Calculated properties

| Formula | Space group | Functional | Result |
|---|---|---|---|
| Mg₄LaKP₄ | P2/c | r2SCAN | calculated density 2.86 g/cm^3; decomposition energy (negative if stable) -6 meV/atom; cohesive energy 3.54 eV per atom |
| Ca2Pd2Zn | Immm | r2SCAN | calculated density 5.61 g/cm^3; decomposition energy (negative if stable) -26 meV/atom; cohesive energy 3.47 eV per atom; total density of states (TDOS) at E_F 0.40 per eV per atom |
| antifluorite potassium telluride | - | r2SCAN | heat of formation -1.23 eV per atom |
| CaKPS₄ | P2₁ | PBE | heat of formation -1.15 eV per atom |